Simulation summary

We ran r2SCAN+rVV10 on BiTe [P-3m1] (at 300 K) and found that its cutoff frequency for 50% of the phonon heat transport is 29 cm⁻¹ and its cutoff frequency for 90% of the phonon heat transport is 79 cm⁻¹. We ran r2SCAN+U on Mn7SiO12 [I41/acd] (at 600 K) and found that its cutoff frequency for 50% of the phonon heat transport is 53 cm⁻¹ and its cutoff frequency for 90% of the phonon heat transport is 213 cm⁻¹. We ran r2SCAN meta-GGA on ScWN3 [P21/m] (at 300 K) and found that its cutoff frequency for 50% of the phonon heat transport is 69 cm⁻¹ and its cutoff frequency for 90% of the phonon heat transport is 225 cm⁻¹. We ran r2SCAN meta-GGA on BaNbO2N [P4mm] (at 600 K) and found that its cutoff frequency for 50% of the phonon heat transport is 83 cm⁻¹ and its cutoff frequency for 90% of the phonon heat transport is 383 cm⁻¹. When body-centered cubic W (at 300 K) is calculated with r2SCAN meta-GGA, the cutoff frequency for 50% of the phonon heat transport is 135 cm⁻¹ and the cutoff frequency for 90% of the phonon heat transport is 181 cm⁻¹. We ran r2SCAN meta-GGA on SrGaSbO [P63mc] (at 600 K) and found that its cutoff frequency for 50% of the phonon heat transport is 54 cm⁻¹ and its cutoff frequency for 90% of the phonon heat transport is 108 cm⁻¹. When CaTi2O4-type MgCr2O4 (at 600 K) is calculated with r2SCAN+U, the cutoff frequency for 50% of the phonon heat transport is 113 cm⁻¹ and the cutoff frequency for 90% of the phonon heat transport is 329 cm⁻¹. When Sr3YCoO6 [R-3c] (at 300 K) is calculated with r2SCAN+U, the cutoff frequency for 50% of the phonon heat transport is 74 cm⁻¹ and the cutoff frequency for 90% of the phonon heat transport is 198 cm⁻¹. We ran r2SCAN+U on Cr2O3 [R-3c] (at 300 K) and found that its cutoff frequency for 50% of the phonon heat transport is 112 cm⁻¹ and its cutoff frequency for 90% of the phonon heat transport is 270 cm⁻¹. When BaSi2O5 [Pnma] (at 300 K) is calculated with r2SCAN meta-GGA, the cutoff frequency for 50% of the phonon heat transport is 76 cm⁻¹ and the cutoff frequency for 90% of the phonon heat transport is 474 cm⁻¹. We ran r2SCAN meta-GGA on TiMnIrGe [F-43m] (at 300 K) and found that its cutoff frequency for 50% of the phonon heat transport is 87 cm⁻¹ and its cutoff frequency for 90% of the phonon heat transport is 201 cm⁻¹. We ran r2SCAN meta-GGA on Sr2NBr [R-3m] (at 300 K) and found that its cutoff frequency for 50% of the phonon heat transport is 68 cm⁻¹ and its cutoff frequency for 90% of the phonon heat transport is 133 cm⁻¹. We ran r2SCAN meta-GGA on monoclinic Y2WO6 (at 600 K) and found that its cutoff frequency for 50% of the phonon heat transport is 57 cm⁻¹ and its cutoff frequency for 90% of the phonon heat transport is 183 cm⁻¹. We ran r2SCAN meta-GGA on YBiO4 [P21/c] (at 300 K) and found that its cutoff frequency for 50% of the phonon heat transport is 52 cm⁻¹ and its cutoff frequency for 90% of the phonon heat transport is 189 cm⁻¹. When hexagonal Li3P [P63/mmc] (at 300 K) is calculated with r2SCAN meta-GGA, the cutoff frequency for 50% of the phonon heat transport is 104 cm⁻¹ and the cutoff frequency for 90% of the phonon heat transport is 230 cm⁻¹. We ran r2SCAN meta-GGA on chalcopyrite ZnSiN2 (at 600 K) and found that its cutoff frequency for 50% of the phonon heat transport is 75 cm⁻¹ and its cutoff frequency for 90% of the phonon heat transport is 150 cm⁻¹. We ran r2SCAN meta-GGA on Cs2CuF4 [Cmce] (at 300 K) and found that its cutoff frequency for 50% of the phonon heat transport is 29 cm⁻¹ and its cutoff frequency for 90% of the phonon heat transport is 116 cm⁻¹. When Al2SeO6 [Pnnm] (at 600 K) is calculated with r2SCAN meta-GGA, the cutoff frequency for 50% of the phonon heat transport is 118 cm⁻¹ and the cutoff frequency for 90% of the phonon heat transport is 317 cm⁻¹. When ZnPo [F-43m] (at 300 K) is calculated with r2SCAN+rVV10, the cutoff frequency for 50% of the phonon heat transport is 27 cm⁻¹ and the cutoff frequency for 90% of the phonon heat transport is 50 cm⁻¹. We ran r2SCAN meta-GGA on Zn4SeS3 [P-43m] (at 300 K) and found that its cutoff frequency for 50% of the phonon heat transport is 45 cm⁻¹ and its cutoff frequency for 90% of the phonon heat transport is 84 cm⁻¹. When MgMnIn4Se8 [R3m] (at 600 K) is calculated with r2SCAN+rVV10, the cutoff frequency for 50% of the phonon heat transport is 24 cm⁻¹ and the cutoff frequency for 90% of the phonon heat transport is 71 cm⁻¹. When SiAsSe [Pnna] (at 600 K) is calculated with r2SCAN+rVV10, the cutoff frequency for 50% of the phonon heat transport is 40 cm⁻¹ and the cutoff frequency for 90% of the phonon heat transport is 123 cm⁻¹. When MgCdZn2S4 [I-42m] (at 300 K) is calculated with r2SCAN meta-GGA, the cutoff frequency for 50% of the phonon heat transport is 40 cm⁻¹ and the cutoff frequency for 90% of the phonon heat transport is 88 cm⁻¹. We ran r2SCAN meta-GGA on TlSrF5 [C2/c] (at 300 K) and found that its cutoff frequency for 50% of the phonon heat transport is 53 cm⁻¹ and its cutoff frequency for 90% of the phonon heat transport is 255 cm⁻¹.